Relaxed structures from a DFT study of these cases, among others:
- a bilayer of ZrSSe (Se-Zr-S from the bottom) on GaSe in AbbA BcA stacking; sites lettered from the bottom, anions in capitals, strained to a common lattice
- a bilayer of ZrSSe (Se-Zr-S from the bottom) on GaSe in AbbA CaB stacking; sites lettered from the bottom, anions in capitals, strained to a common lattice
- a bilayer of ZrSSe (Se-Zr-S from the bottom) on GaSe midway between AbbA BcA and AbbA CaB stacking; sites lettered from the bottom, anions in capitals, strained to a common lattice
- a bilayer of ZrSSe (Se-Zr-S from the bottom) on GaSe in AbbA AbC stacking; sites lettered from the bottom, anions in capitals, strained to a common lattice
- a bilayer of ZrSSe (Se-Zr-S from the bottom) on GaSe sliding from AbbA BcA to AbbA CaB stacking; sites lettered from the bottom, anions in capitals, strained to a common lattice
- a bilayer of ZrSSe (Se-Zr-S from the bottom) on GaSe with its upper layer shifted 1/6 of the cell's long diagonal from AbbA AbC stacking; sites lettered from the bottom, anions in capitals, strained to a common lattice
- a bilayer of ZrSSe (Se-Zr-S from the bottom) on GaSe with its upper layer shifted 5/12 of the cell's long diagonal from AbbA AbC stacking; sites lettered from the bottom, anions in capitals, strained to a common lattice
- a bilayer of ZrSSe (Se-Zr-S from the bottom) on GaSe with its upper layer shifted 7/12 of the cell's long diagonal from AbbA AbC stacking; sites lettered from the bottom, anions in capitals, strained to a common lattice

They can include metastable forms, forms that only their symmetry keeps from distorting, and reference structures, such as a clean host or a free molecule. Many lattices were held, and may come from another functional.

A free-standing sheet (1 S, 1 Se and 1 Zr atoms), loosely relaxed in r2SCAN+rVV10 with the lattice free:
3
Lattice="3.2298 -1.8647 0 3.2298 1.8647 0 0 0 17" pbc="T T F"
S 0 0 7.033
Zr 2.153 0 8.422
Se 4.306 0 10.044

A free-standing sheet (1 S, 1 Se and 1 Zr atoms), relaxed in r2SCAN+rVV10 with the lattice free:
3
Lattice="3.2329 -1.8665 0 3.2329 1.8665 0 0 0 18" pbc="T T F"
S 0 0 7.496
Zr 2.155 0 8.884
Se 4.311 0 10.504

A free-standing sheet (1 S, 1 Se and 1 Zr atoms), relaxed in r2SCAN+rVV10:
3
Lattice="3.2103 -1.8665 0 3.2103 1.8665 0 0 0 18" pbc="T T F"
S 6.417 0 7.49
Zr 2.141 0 8.884
Se 4.284 0 10.51

A free-standing sheet (1 S, 1 Se and 1 Zr atoms), relaxed in r2SCAN+rVV10:
3
Lattice="3.2411 -1.8713 0 3.2411 1.8713 0 0 0 18" pbc="T T F"
S 0 0 7.5
Zr 2.161 0 8.884
Se 4.321 0 10.5

A free-standing sheet (2 Ga, 1 S, 3 Se and 1 Zr atoms), relaxed in r2SCAN+rVV10:
7
Lattice="3.2411 -1.8713 0 3.2411 1.8713 0 0 0 25" pbc="T T F"
Se 0 0 6.717
Ga 2.161 0 7.883
Ga 2.161 0 10.316
Se 0 0 11.483
Se 0 0 15.294
Zr 2.161 0 16.909
S 4.321 0 18.293

A free-standing sheet (2 Ga, 1 S, 3 Se and 1 Zr atoms), relaxed in r2SCAN+rVV10 with the layers' lateral shift held:
7
Lattice="3.2411 -1.8713 0 3.2411 1.8713 0 0 0 25" pbc="T T F"
Se 0.011 0 6.842
Ga 2.171 0 8.009
Ga 2.152 0 10.441
Se 6.469 0 11.608
Se 1.084 0 15.153
Zr 3.238 0 16.769
S 5.401 0 18.153

A free-standing sheet (2 Ga, 1 S, 3 Se and 1 Zr atoms), relaxed in r2SCAN+rVV10:
7
Lattice="3.2411 -1.8713 0 3.2411 1.8713 0 0 0 25" pbc="T T F"
Se 0 0 7.029
Ga 2.161 0 8.196
Ga 2.161 0 10.628
Se 0 0 11.795
Se 2.161 0 14.991
Zr 4.321 0 16.608
S 0 0 17.992

A free-standing sheet (2 Ga, 1 S, 3 Se and 1 Zr atoms), relaxed in r2SCAN+rVV10 with the layers' lateral shift held:
7
Lattice="3.2411 -1.8713 0 3.2411 1.8713 0 0 0 25" pbc="T T F"
Se 6.477 0 6.992
Ga 2.156 0 8.158
Ga 2.165 0 10.591
Se 0.006 0 11.757
Se 2.699 0 15.018
Zr 4.863 0 16.635
S 0.541 0 18.018

A free-standing sheet (2 Ga, 1 S, 3 Se and 1 Zr atoms), relaxed in r2SCAN+rVV10 with the layers' lateral shift held:
7
Lattice="3.2411 -1.8713 0 3.2411 1.8713 0 0 0 25" pbc="T T F"
Se 6.48 0 6.959
Ga 2.159 0 8.126
Ga 2.163 0 10.558
Se 0.002 0 11.725
Se 3.24 0 15.054
Zr 5.402 0 16.67
S 1.08 0 18.054

A free-standing sheet (2 Ga, 1 S, 3 Se and 1 Zr atoms), relaxed in r2SCAN+rVV10 with the layers' lateral shift held:
7
Lattice="3.2411 -1.8713 0 3.2411 1.8713 0 0 0 25" pbc="T T F"
Se 0.002 0 6.972
Ga 2.162 0 8.139
Ga 2.16 0 10.571
Se 6.479 0 11.738
Se 3.782 0 15.044
Zr 5.941 0 16.661
S 1.62 0 18.044

A free-standing sheet (2 Ga, 1 S, 3 Se and 1 Zr atoms), relaxed in r2SCAN+rVV10:
7
Lattice="3.2411 -1.8713 0 3.2411 1.8713 0 0 0 25" pbc="T T F"
Se 0 0 6.999
Ga 2.161 0 8.166
Ga 2.161 0 10.598
Se 0 0 11.765
Se 4.321 0 15.031
Zr 0 0 16.649
S 2.161 0 18.031

A free-standing sheet (2 Ga, 1 S, 3 Se and 1 Zr atoms), relaxed in r2SCAN+rVV10 with the layers' lateral shift held:
7
Lattice="3.2411 -1.8713 0 3.2411 1.8713 0 0 0 25" pbc="T T F"
Se 6.474 0 6.833
Ga 2.153 0 8
Ga 2.166 0 10.432
Se 0.01 0 11.599
Se 5.398 0 15.165
Zr 1.083 0 16.781
S 3.242 0 18.164

A free-standing sheet (1 S, 1 Se and 1 Zr atoms), relaxed in rev-vdW-DF2 with the lattice free:
3
Lattice="3.2154 -1.8564 0 3.2154 1.8564 0 0 0 18" pbc="T T F"
S 0 0 7.481
Zr 2.144 0 8.879
Se 4.287 0 10.524

A free-standing sheet (1 S, 1 Se and 1 Zr atoms), relaxed in rev-vdW-DF2:
3
Lattice="3.1929 -1.8564 0 3.1929 1.8564 0 0 0 18" pbc="T T F"
S 6.382 0 7.472
Zr 2.129 0 8.877
Se 4.261 0 10.528

A free-standing sheet (1 S, 1 Se and 1 Zr atoms), relaxed in rev-vdW-DF2:
3
Lattice="3.2461 -1.8741 0 3.2461 1.8741 0 0 0 18" pbc="T T F"
S 0 0 7.495
Zr 2.164 0 8.876
Se 4.328 0 10.506

A free-standing sheet (2 Ga, 1 S, 3 Se and 1 Zr atoms), relaxed in rev-vdW-DF2:
7
Lattice="3.2461 -1.8741 0 3.2461 1.8741 0 0 0 26" pbc="T T F"
Se 0 0 7.209
Ga 2.164 0 8.407
Ga 2.164 0 10.857
Se 0 0 12.058
Se 0 0 15.776
Zr 2.164 0 17.405
S 4.328 0 18.787

A free-standing sheet (2 Ga, 1 S, 3 Se and 1 Zr atoms), relaxed in rev-vdW-DF2 with the layers' lateral shift held:
7
Lattice="3.2461 -1.8741 0 3.2461 1.8741 0 0 0 26" pbc="T T F"
Se 0.013 0 7.332
Ga 2.176 0 8.53
Ga 2.154 0 10.98
Se 6.477 0 12.181
Se 1.086 0 15.639
Zr 3.242 0 17.269
S 5.41 0 18.651

A free-standing sheet (2 Ga, 1 S, 3 Se and 1 Zr atoms), relaxed in rev-vdW-DF2:
7
Lattice="3.2461 -1.8741 0 3.2461 1.8741 0 0 0 26" pbc="T T F"
Se 0 0 7.523
Ga 2.164 0 8.721
Ga 2.164 0 11.17
Se 0 0 12.371
Se 2.164 0 15.472
Zr 4.328 0 17.104
S 0 0 18.486

A free-standing sheet (2 Ga, 1 S, 3 Se and 1 Zr atoms), relaxed in rev-vdW-DF2 with the layers' lateral shift held:
7
Lattice="3.2461 -1.8741 0 3.2461 1.8741 0 0 0 26" pbc="T T F"
Se 6.484 0 7.482
Ga 2.156 0 8.68
Ga 2.172 0 11.13
Se 0.009 0 12.33
Se 2.703 0 15.503
Zr 4.871 0 17.135
S 0.541 0 18.517

A free-standing sheet (2 Ga, 1 S, 3 Se and 1 Zr atoms), relaxed in rev-vdW-DF2 with the layers' lateral shift held:
7
Lattice="3.2461 -1.8741 0 3.2461 1.8741 0 0 0 26" pbc="T T F"
Se 6.489 0 7.453
Ga 2.161 0 8.651
Ga 2.168 0 11.101
Se 0.003 0 12.301
Se 3.246 0 15.534
Zr 5.41 0 17.166
S 1.082 0 18.547

A free-standing sheet (2 Ga, 1 S, 3 Se and 1 Zr atoms), relaxed in rev-vdW-DF2 with the layers' lateral shift held:
7
Lattice="3.2461 -1.8741 0 3.2461 1.8741 0 0 0 26" pbc="T T F"
Se 0.002 0 7.463
Ga 2.166 0 8.661
Ga 2.163 0 11.111
Se 6.489 0 12.311
Se 3.788 0 15.528
Zr 5.95 0 17.16
S 1.623 0 18.541

A free-standing sheet (2 Ga, 1 S, 3 Se and 1 Zr atoms), relaxed in rev-vdW-DF2:
7
Lattice="3.2461 -1.8741 0 3.2461 1.8741 0 0 0 26" pbc="T T F"
Se 0 0 7.488
Ga 2.164 0 8.686
Ga 2.164 0 11.136
Se 0 0 12.336
Se 4.328 0 15.517
Zr 0 0 17.151
S 2.164 0 18.531

A free-standing sheet (2 Ga, 1 S, 3 Se and 1 Zr atoms), relaxed in rev-vdW-DF2 with the layers' lateral shift held:
7
Lattice="3.2461 -1.8741 0 3.2461 1.8741 0 0 0 26" pbc="T T F"
Se 6.482 0 7.327
Ga 2.155 0 8.525
Ga 2.171 0 10.974
Se 0.012 0 12.175
Se 5.407 0 15.646
Zr 1.085 0 17.277
S 3.246 0 18.658

A free-standing sheet (1 S, 1 Se and 1 Zr atoms), relaxed in optB86b-vdW with the lattice free:
3
Lattice="3.2112 -1.854 0 3.2112 1.854 0 0 0 18" pbc="T T F"
S 0 0 7.478
Zr 2.141 0 8.879
Se 4.282 0 10.526

A free-standing sheet (1 S, 1 Se and 1 Zr atoms), relaxed in optB86b-vdW:
3
Lattice="3.1887 -1.854 0 3.1887 1.854 0 0 0 18" pbc="T T F"
S 6.373 0 7.47
Zr 2.126 0 8.877
Se 4.255 0 10.53

A free-standing sheet (1 S, 1 Se and 1 Zr atoms), relaxed in optB86b-vdW:
3
Lattice="3.24 -1.8706 0 3.24 1.8706 0 0 0 18" pbc="T T F"
S 0 0 7.492
Zr 2.16 0 8.876
Se 4.32 0 10.509

A free-standing sheet (2 Ga, 1 S, 3 Se and 1 Zr atoms), relaxed in optB86b-vdW:
7
Lattice="3.24 -1.8706 0 3.24 1.8706 0 0 0 26" pbc="T T F"
Se 0 0 7.208
Ga 2.16 0 8.408
Ga 2.16 0 10.853
Se 0 0 12.056
Se 0 0 15.77
Zr 2.16 0 17.402
S 4.32 0 18.788

A free-standing sheet (2 Ga, 1 S, 3 Se and 1 Zr atoms), relaxed in optB86b-vdW with the layers' lateral shift held:
7
Lattice="3.24 -1.8706 0 3.24 1.8706 0 0 0 26" pbc="T T F"
Se 0.013 0 7.33
Ga 2.173 0 8.53
Ga 2.149 0 10.975
Se 6.465 0 12.178
Se 1.084 0 15.634
Zr 3.236 0 17.266
S 5.4 0 18.652

A free-standing sheet (2 Ga, 1 S, 3 Se and 1 Zr atoms), relaxed in optB86b-vdW:
7
Lattice="3.24 -1.8706 0 3.24 1.8706 0 0 0 26" pbc="T T F"
Se 0 0 7.519
Ga 2.16 0 8.719
Ga 2.16 0 11.164
Se 0 0 12.366
Se 2.16 0 15.469
Zr 4.32 0 17.103
S 0 0 18.489

A free-standing sheet (2 Ga, 1 S, 3 Se and 1 Zr atoms), relaxed in optB86b-vdW with the layers' lateral shift held:
7
Lattice="3.24 -1.8706 0 3.24 1.8706 0 0 0 26" pbc="T T F"
Se 6.472 0 7.478
Ga 2.152 0 8.678
Ga 2.167 0 11.124
Se 0.009 0 12.326
Se 2.698 0 15.5
Zr 4.861 0 17.134
S 0.54 0 18.52

A free-standing sheet (2 Ga, 1 S, 3 Se and 1 Zr atoms), relaxed in optB86b-vdW with the layers' lateral shift held:
7
Lattice="3.24 -1.8706 0 3.24 1.8706 0 0 0 26" pbc="T T F"
Se 6.476 0 7.45
Ga 2.157 0 8.65
Ga 2.164 0 11.095
Se 0.003 0 12.296
Se 3.24 0 15.531
Zr 5.4 0 17.165
S 1.08 0 18.55

A free-standing sheet (2 Ga, 1 S, 3 Se and 1 Zr atoms), relaxed in optB86b-vdW with the layers' lateral shift held:
7
Lattice="3.24 -1.8706 0 3.24 1.8706 0 0 0 26" pbc="T T F"
Se 0.002 0 7.46
Ga 2.162 0 8.66
Ga 2.159 0 11.106
Se 6.476 0 12.307
Se 3.781 0 15.524
Zr 5.939 0 17.159
S 1.62 0 18.543

A free-standing sheet (2 Ga, 1 S, 3 Se and 1 Zr atoms), relaxed in optB86b-vdW:
7
Lattice="3.24 -1.8706 0 3.24 1.8706 0 0 0 26" pbc="T T F"
Se 0 0 7.485
Ga 2.16 0 8.685
Ga 2.16 0 11.131
Se 0 0 12.332
Se 4.32 0 15.514
Zr 0 0 17.149
S 2.16 0 18.533

A free-standing sheet (2 Ga, 1 S, 3 Se and 1 Zr atoms), relaxed in optB86b-vdW with the layers' lateral shift held:
7
Lattice="3.24 -1.8706 0 3.24 1.8706 0 0 0 26" pbc="T T F"
Se 6.469 0 7.324
Ga 2.15 0 8.524
Ga 2.168 0 10.97
Se 0.013 0 12.172
Se 5.396 0 15.642
Zr 1.083 0 17.274
S 3.24 0 18.66

A free-standing sheet (1 S, 1 Se and 1 Zr atoms), relaxed in LDA with the lattice free:
3
Lattice="3.1673 -1.8286 0 3.1673 1.8286 0 0 0 18" pbc="T T F"
S 0 0 7.494
Zr 2.112 0 8.88
Se 4.223 0 10.51

A free-standing sheet (1 S, 1 Se and 1 Zr atoms), relaxed in LDA:
3
Lattice="3.1451 -1.8286 0 3.1451 1.8286 0 0 0 18" pbc="T T F"
S 6.286 0 7.486
Zr 2.097 0 8.879
Se 4.197 0 10.514

A free-standing sheet (1 S, 1 Se and 1 Zr atoms), relaxed in LDA:
3
Lattice="3.1897 -1.8416 0 3.1897 1.8416 0 0 0 18" pbc="T T F"
S 0 0 7.505
Zr 2.126 0 8.878
Se 4.253 0 10.496

A free-standing sheet (2 Ga, 1 S, 3 Se and 1 Zr atoms), relaxed in LDA:
7
Lattice="3.1897 -1.8416 0 3.1897 1.8416 0 0 0 25" pbc="T T F"
Se 0 0 6.802
Ga 2.126 0 7.98
Ga 2.126 0 10.384
Se 0 0 11.565
Se 0 0 15.189
Zr 2.126 0 16.806
S 4.253 0 18.181

A free-standing sheet (2 Ga, 1 S, 3 Se and 1 Zr atoms), relaxed in LDA with the layers' lateral shift held:
7
Lattice="3.1897 -1.8416 0 3.1897 1.8416 0 0 0 25" pbc="T T F"
Se 0.011 0 6.93
Ga 2.138 0 8.108
Ga 2.117 0 10.512
Se 6.367 0 11.693
Se 1.066 0 15.044
Zr 3.187 0 16.662
S 5.317 0 18.037

A free-standing sheet (2 Ga, 1 S, 3 Se and 1 Zr atoms), relaxed in LDA:
7
Lattice="3.1897 -1.8416 0 3.1897 1.8416 0 0 0 25" pbc="T T F"
Se 0 0 7.135
Ga 2.126 0 8.313
Ga 2.126 0 10.717
Se 0 0 11.899
Se 2.126 0 14.852
Zr 4.253 0 16.474
S 0 0 17.849

A free-standing sheet (2 Ga, 1 S, 3 Se and 1 Zr atoms), relaxed in LDA with the layers' lateral shift held:
7
Lattice="3.1897 -1.8416 0 3.1897 1.8416 0 0 0 25" pbc="T T F"
Se 6.37 0 7.095
Ga 2.118 0 8.273
Ga 2.135 0 10.676
Se 0.01 0 11.858
Se 2.657 0 14.884
Zr 4.786 0 16.506
S 0.532 0 17.88

A free-standing sheet (2 Ga, 1 S, 3 Se and 1 Zr atoms), relaxed in LDA with the layers' lateral shift held:
7
Lattice="3.1897 -1.8416 0 3.1897 1.8416 0 0 0 25" pbc="T T F"
Se 6.375 0 7.058
Ga 2.122 0 8.236
Ga 2.132 0 10.64
Se 0.005 0 11.821
Se 3.189 0 14.926
Zr 5.317 0 16.547
S 1.063 0 17.921

A free-standing sheet (2 Ga, 1 S, 3 Se and 1 Zr atoms), relaxed in LDA with the layers' lateral shift held:
7
Lattice="3.1897 -1.8416 0 3.1897 1.8416 0 0 0 25" pbc="T T F"
Se 0.001 0 7.066
Ga 2.127 0 8.245
Ga 2.127 0 10.648
Se 6.378 0 11.829
Se 3.722 0 14.922
Zr 5.847 0 16.544
S 1.595 0 17.917

A free-standing sheet (2 Ga, 1 S, 3 Se and 1 Zr atoms), relaxed in LDA:
7
Lattice="3.1897 -1.8416 0 3.1897 1.8416 0 0 0 25" pbc="T T F"
Se 0 0 7.096
Ga 2.126 0 8.274
Ga 2.126 0 10.678
Se 0 0 11.859
Se 4.253 0 14.904
Zr 0 0 16.528
S 2.126 0 17.9

A free-standing sheet (2 Ga, 1 S, 3 Se and 1 Zr atoms), relaxed in LDA with the layers' lateral shift held:
7
Lattice="3.1897 -1.8416 0 3.1897 1.8416 0 0 0 25" pbc="T T F"
Se 6.372 0 6.92
Ga 2.12 0 8.098
Ga 2.132 0 10.501
Se 0.009 0 11.683
Se 5.315 0 15.057
Zr 1.065 0 16.676
S 3.19 0 18.05

A free-standing sheet (2 Ga, 1 S, 3 Se and 1 Zr atoms), relaxed in r2SCAN+rVV10 with the layers' lateral shift held:
7
Lattice="3.2411 -1.8713 0 3.2411 1.8713 0 0 0 25" pbc="T T F"
Se 3.239 1.861 6.913
Ga 2.158 -0.01 8.079
Ga 2.163 0.008 10.512
Se 3.243 -1.858 11.679
Se 3.241 0.464 15.101
Zr 5.402 0.47 16.717
S 1.08 0.469 18.101
